Simulation summary

Task: estimate the rev-vdW-DF2 result for the reaction cyclo[C(C(CH)(CH2))CCHC(CH3)CHCH]* → cyclo[C(C(CH)(CH2))CCHC(CH2)CHCH]* + H* on Ru(10-15) (remark: this method missed its lab check).
Answer: reaction barrier measured from the adsorbed reactant 0.61 eV

Task: estimate the optB88-vdW//rev-vdW-DF2 result for decomposition of adsorbed CH2CC to adsorbed CH2 and adsorbed C2 on the Mo(111) surface (remark: the same calculation in rev-vdW-DF2 missed its lab check).
Answer: reaction barrier measured from the adsorbed reactant 0.91 eV

Task: estimate the optB88-vdW//rev-vdW-DF2 result for the reaction (CH3)2NNH2* → N(CH3)2* + NH2* on Rh(111) precovered with 6.0 N per nm² (1.01 nm² cell) (remark: the same calculation in rev-vdW-DF2 missed its lab check on clean surfaces' barriers; the layer has a lower arrangement that the search missed; the layer rearranges into a higher form than its reference, and a lower one may exist).
Answer: reaction barrier measured from the adsorbed reactant 0.71 eV, reverse E_a relative to isolated adsorbed products 1.05 eV and change in transition-state energy from the clean surface, with both energies relative to the gas 0.30 eV